- hexagonal MoP in P-6m2, Ga diffusion by exchange with a vacancy, Mo-substitutional, in a pair with V_Mo, rich limits at Δμi = 0 or zero vacancy formation energy, whichever is reached first, without other compounds: r2SCAN meta-GGA (remark: this method missed its lab check; a structure wasn't relaxed in its final electronic state; diffusion in real samples may be far faster) diffusion activation energy at the equilibrium vacancy concentration under Mo-rich conditions 5.62 eV, diffusion activation energy at the equilibrium vacancy concentration under P-rich conditions 4.21 eV
- cubic HfC in Fm-3m, Mg diffusion by exchange with a vacancy, Hf-substitutional, in a pair with V_Hf, rich limits at Δμi = 0 or zero vacancy formation energy, whichever is reached first, without other compounds: optB86b-vdW on r²SCAN geometries (remark: the same calculation in r2SCAN missed its lab check; a lower path may be missing; diffusion in real samples may be far faster) diffusion activation energy at the equilibrium vacancy concentration under Hf-rich conditions 11.73 eV, diffusion activation energy at the equilibrium vacancy concentration under C-rich conditions 10.31 eV
- cubic Al in Fm-3m, Si diffusion by exchange with a vacancy, substitutional on the Al site, paired with V_Al: PBEsol on r²SCAN geometries (remark: the same calculation in r2SCAN missed its lab check on differences between solutes) activation energy of diffusion with equilibrium vacancies 1.22 eV, activation energy for diffusion with a frozen-in vacancy concentration 0.53 eV
- cubic AlNi in Pm-3m, Si diffusion by exchange with a vacancy, initial Si substitution on the Ni sublattice with an Ni vacancy, most stable pair places Si on an Al site, chemical-potential bounds set by the pure elements or zero vacancy formation energy, no other compounds considered: r2SCAN meta-GGA (remark: this method missed its lab check; an upper bound; diffusion in real samples may be far faster) diffusion activation energy at the equilibrium vacancy concentration under Ni-rich conditions 3.03 eV, diffusion activation energy at the equilibrium vacancy concentration under Al-rich conditions 1.97 eV
- cubic NiSi2 in Fm-3m, Ir diffusion by exchange with a vacancy, Ni-substitutional, in a pair with V_Ni, rich limits at Δμi = 0 or zero vacancy formation energy, whichever is reached first, without other compounds: RPBE on r²SCAN geometries (remark: the same calculation in r2SCAN missed its lab check; an upper bound; diffusion in real samples may be far faster) diffusion activation energy at the equilibrium vacancy concentration under Ni-rich conditions 6.20 eV, diffusion activation energy at the equilibrium vacancy concentration under Si-rich conditions 5.26 eV
- RuAl in Pm-3m, Pd migration by the vacancy mechanism, starting from Pd on Al's site and a vacancy of Al, whose lowest pair has Pd moved to Ru's site, rich limits set by the pure elements or spontaneous vacancies, ignoring other compounds: r2SCAN meta-GGA (remark: this method missed its lab check; a structure wasn't relaxed in its final electronic state; a lower, disordered structure isn't counted; an upper bound; the vacancy wasn't relaxed in its final electronic state; diffusion in real samples may be far faster) diffusion activation energy at the equilibrium vacancy concentration under Ru-rich conditions 5.19 eV, diffusion activation energy at the equilibrium vacancy concentration under Al-rich conditions 6.61 eV
- cubic TaC in Fm-3m, Ir diffusion by exchange with a vacancy, C-substitutional, in a pair with V_C, rich limits at Δμi = 0 or zero vacancy formation energy, whichever is reached first, without other compounds: r2SCAN meta-GGA (remark: this method missed its lab check; diffusion in real samples may be far faster) diffusion activation energy at the equilibrium vacancy concentration under Ta-rich conditions 2.96 eV, diffusion activation energy at the equilibrium vacancy concentration under C-rich conditions 3.59 eV
- orthorhombic TiSi in Pnma, Co diffusion by exchange with a vacancy, on the Ti site, paired with a V_Ti, axes b < c < a, rich limits from the pure elements or spontaneous vacancy formation, competing phases ignored: r2SCAN meta-GGA (remark: this method missed its lab check; diffusion in real samples may be far faster) diffusion activation energy at the equilibrium vacancy concentration under Ti-rich conditions 6.26 eV, diffusion activation energy at the equilibrium vacancy concentration under Si-rich conditions 4.65 eV
- tetragonal MoSi2 in I4/mmm, Co diffusion by exchange with a vacancy, Mo-substitutional, in a pair with V_Mo, rich limits at Δμi = 0 or zero vacancy formation energy, whichever is reached first, without other compounds: RPBE on r²SCAN geometries (remark: the same calculation in r2SCAN missed its lab check; may not be converged with the cell's size; an upper bound; a lower path may be missing; diffusion in real samples may be far faster) diffusion activation energy at the equilibrium vacancy concentration under Mo-rich conditions 9.12 eV, diffusion activation energy at the equilibrium vacancy concentration under Si-rich conditions 7.74 eV
- cubic AlSc in Pm-3m, Au diffusion by exchange with a vacancy, Sc-substitutional, in a pair with V_Sc, rich limits at Δμi = 0 or zero vacancy formation energy, whichever is reached first, without other compounds: PBEsol on r²SCAN geometries (remark: the same calculation in r2SCAN missed its lab check; the whole cell distorts, so it may depend on the cell's size; an upper bound; diffusion in real samples may be far faster) diffusion activation energy at the equilibrium vacancy concentration under Sc-rich conditions 2.44 eV, diffusion activation energy at the equilibrium vacancy concentration under Al-rich conditions 1.50 eV
- TaN in P-62m, Ir migration by the vacancy mechanism, on Ta's site, paired with a vacancy of Ta, rich limits set by the pure elements or spontaneous vacancies, ignoring other compounds: optB86b-vdW on r²SCAN geometries (remark: the same calculation in r2SCAN missed its lab check; may not be converged with the cell's size; diffusion in real samples may be far faster) diffusion activation energy at the equilibrium vacancy concentration under Ta-rich conditions 6.30 eV, diffusion activation energy at the equilibrium vacancy concentration under N-rich conditions 3.62 eV
- Ni2Al3 in P-3m1, Ta migration by the vacancy mechanism, on Ni's site, paired with a vacancy of Ni, rich limits set by the pure elements or spontaneous vacancies, ignoring other compounds: optB86b-vdW on r²SCAN geometries (remark: the same calculation in r2SCAN missed its lab check; may not be converged with the cell's size; an upper bound; diffusion in real samples may be far faster) diffusion activation energy at the equilibrium vacancy concentration under Ni-rich conditions 2.83 eV, diffusion activation energy at the equilibrium vacancy concentration under Al-rich conditions 1.29 eV
- hexagonal Ti in P6_3/mmc, Sb diffusion by exchange with a vacancy, substitutional on the Ti site, paired with V_Ti: optB86b-vdW on r²SCAN geometries (remark: the same calculation in r2SCAN missed its lab check on differences between solutes) activation energy of diffusion with equilibrium vacancies 2.57 eV, activation energy for diffusion with a frozen-in vacancy concentration 0.39 eV
- cubic Ta in Im-3m, Y diffusion by exchange with a vacancy, substitutional on the Ta site, paired with V_Ta: PBEsol on r²SCAN geometries (remark: the same calculation in r2SCAN missed its lab check on differences between solutes; may not be converged with the cell's size) activation energy of diffusion with equilibrium vacancies 3.24 eV, activation energy for diffusion with a frozen-in vacancy concentration -0.04 eV
- hexagonal MoC in P-6m2, Ti diffusion by exchange with a vacancy, Mo-substitutional, in a pair with V_Mo, rich limits at Δμi = 0 or zero vacancy formation energy, whichever is reached first, without other compounds: r2SCAN meta-GGA (remark: this method missed its lab check; diffusion in real samples may be far faster) diffusion activation energy at the equilibrium vacancy concentration under Mo-rich conditions 8.68 eV, diffusion activation energy at the equilibrium vacancy concentration under C-rich conditions 8.25 eV
- NbSi2 in P6222, Au migration by the vacancy mechanism, on Nb's site, paired with a vacancy of Nb, rich limits set by the pure elements or spontaneous vacancies, ignoring other compounds: optB86b-vdW on r²SCAN geometries (remark: the same calculation in r2SCAN missed its lab check; an upper bound; diffusion in real samples may be far faster) diffusion activation energy at the equilibrium vacancy concentration under Nb-rich conditions 8.26 eV, diffusion activation energy at the equilibrium vacancy concentration under Si-rich conditions 6.66 eV